DFT results

Hg3Zn5Se8 in P-4
functional: r2SCAN+rVV10
cell volume per atom: 24.7 Å³ per atom

tetragonal Sr<sub>2</sub>GaNbO<sub>6</sub> in I4/m, tetragonal
functional: DFT-r2SCAN
cell volume per atom: 12.3 Å³ per atom